Simulation summary

Crystal	Case	Functional	Remark	Zn 1s binding energy shift in the initial-state approximation, relative to the Zn mean in the pristine film [eV]	Change in the atom's initial-state Zn 1s binding energy on introducing the defect [eV]
amorphous oxide of Ga and Zn in the atomic ratio 1:5	Zn atom (bonded to 4 O; 3.94 Å from the defect) at interstitial H (charge -1; as H on metal; nearest metals Zn at 1.6 Å, Zn at 1.7 Å, Zn at 2.2 Å, Zn at 2.8 Å and Zn at 3.2 Å)	r²SCAN	not checked against measurements; a learned potential made the glass; usually not the lowest form at this charge; includes a lasting rearrangement of the glass; without the cell's charged background, about 0.2 eV higher per unit of positive charge; with the core hole its sign may differ	0.16	0.04
amorphous InGaZnO4	Zn atom (bonded to 4 O; 3.77 Å from the defect) at an O vacancy holding one H (charge -1; as H on metal; the missing O was bonded to 1 In, 1 Ga and 1 Zn; nearest metals Ga at 1.8 Å, Zn at 2.1 Å, In at 2.6 Å, Zn at 2.7 Å and Zn at 3.3 Å)	r²SCAN	not checked against measurements; a learned potential made the glass; it may ionize in a larger cell; metals trap two of the electrons, and in HSE06 such forms are almost never as stable as charge +1; includes a lasting rearrangement of the glass; without the cell's charged background, about 0.2 eV higher per unit of positive charge; with the core hole its sign may differ	-0.24	-0.04
amorphous 1:1:4 indium-gallium-zinc oxide	Zn atom (bonded to 4 O; 3.68 Å from the defect) at an O vacancy holding one H (charge +1; as H on metal; the missing O was bonded to 1 In and 2 Zn; nearest metals Zn at 1.8 Å, In at 2.0 Å, Zn at 3.0 Å, Zn at 3.1 Å and Ga at 3.1 Å)	r²SCAN	not checked against measurements; a learned potential made the glass; without the cell's charged background, about 0.2 eV higher per unit of positive charge; with the core hole its sign may differ	0.32	0.13
amorphous 1:3:2 indium-gallium-zinc oxide	Zn atom (bonded to 5 O; 3.73 Å from the defect) at interstitial H (charge -1; as a hydroxyl; nearest metals Ga at 2.4 Å, Zn at 2.6 Å, In at 2.9 Å, Zn at 3.0 Å and Zn at 3.0 Å)	r²SCAN	not checked against measurements; a learned potential made the glass; metals trap two of the electrons, and in HSE06 such forms are almost never as stable as charge +1; includes a lasting rearrangement of the glass; without the cell's charged background, about 0.2 eV higher per unit of positive charge; with the core hole its sign may differ	-0.38	-0.21
amorphous In-Zn oxide (In:Zn = 1:5)	Zn atom (bonded to 4 O; 3.68 Å from the defect) at an O vacancy (charge 0; the missing O was bonded to 1 In and 4 Zn; nearest metals Zn at 1.7 Å, Zn at 1.7 Å, In at 2.3 Å, Zn at 2.3 Å and Zn at 2.4 Å)	r²SCAN	not checked against measurements; a learned potential made the glass; it may ionize in a larger cell; with the core hole its sign may differ	-0.19	0.10
amorphous 1:3:6 indium-gallium-zinc oxide	Zn atom (bonded to 3 O and 1 H; to 4 O without the defect; 1.78 Å from the defect) at an O vacancy holding one H (charge +1; as H on metal; the missing O was bonded to 1 In, 1 Ga and 2 Zn; nearest metals Ga at 1.9 Å, Zn at 2.0 Å, Zn at 2.4 Å, In at 2.8 Å and Zn at 3.6 Å)	r²SCAN	not checked against measurements; a learned potential made the glass; without the cell's charged background, about 0.2 eV higher per unit of positive charge; with the core hole its sign may differ	1.08	0.86
amorphous 4:2:3 indium-gallium-zinc oxide	Zn atom (bonded to 4 O; 3.70 Å from the defect) at interstitial H (charge -1; as a hydroxyl; nearest metals Zn at 2.3 Å, Zn at 2.3 Å, Zn at 2.5 Å, In at 2.7 Å and In at 3.1 Å)	r²SCAN	not checked against measurements; a learned potential made the glass; it may ionize in a larger cell; metals trap two of the electrons, and in HSE06 such forms are almost never as stable as charge +1; without the cell's charged background, about 0.2 eV higher per unit of positive charge; with the core hole its sign may differ	0.39	0.08
amorphous oxide of In and Zn in the atomic ratio 1:1	Zn atom (bonded to 4 O; 3.92 Å from the defect) at interstitial H (charge +1; as a hydroxyl; nearest metals Zn at 2.3 Å, Zn at 2.5 Å, In at 2.6 Å, Zn at 2.9 Å and In at 2.9 Å)	r²SCAN	not checked against measurements; a learned potential made the glass; without the cell's charged background, about 0.2 eV higher per unit of positive charge; with the core hole its sign may differ	0.43	0.09
amorphous oxide of Ga and Zn in the atomic ratio 1:1	Zn atom (bonded to 4 O; 2.40 Å from the defect) at interstitial H (charge +1; as a hydroxyl; nearest metals Zn at 2.4 Å, Zn at 2.4 Å, Zn at 2.5 Å, Ga at 2.6 Å and Ga at 2.7 Å)	r²SCAN	not checked against measurements; a learned potential made the glass; includes a lasting rearrangement of the glass; without the cell's charged background, about 0.2 eV higher per unit of positive charge; with the core hole its sign may differ	0.12	-0.17
amorphous 1:1:2 indium-gallium-zinc oxide	Zn atom (bonded to 4 O; 3.26 Å from the defect) at an O vacancy holding one H (charge +1; as H on metal; the missing O was bonded to 1 Ga and 2 Zn; nearest metals Ga at 1.8 Å, Zn at 2.0 Å, Zn at 2.5 Å, Zn at 3.5 Å and Zn at 3.7 Å)	r²SCAN	not checked against measurements; a learned potential made the glass; without the cell's charged background, about 0.2 eV higher per unit of positive charge; with the core hole its sign may differ	0.28	0.04